First-principles data

With r2SCAN shifted to the HSE06 gap, we obtain for CsPd(SO4)2 (C2/m, No. 12) a refractive index at long wavelengths of 1.85, an electronic permittivity of 3.42, a refractive index at 589 nm of 1.97, a birefringence at long wavelengths of 0.164, a birefringence at 589 nm of 0.222 and an onset of direct absorption at 1 per μm of 2.69 eV.
Calculations on MgAl2Se2S2 (R-3m) with r2SCAN+rVV10 shifted to the HSE06 gap yield a refractive index at long wavelengths of 2.25, an electronic permittivity of 5.06, a refractive index at 589 nm of 2.34, a birefringence at long wavelengths of 0.009, a birefringence at 589 nm of 0.011 and a Abbe number of 20.